Calculated properties

ScHf3Si4 in Pm, monoclinic, (0 1 2) facet by RPBE (remark: on the ScHfSi2 side of (012), next to Hf, Sc and Si) → dissociative adsorption barrier of gas-phase N2 (RPBE) 0.88 eV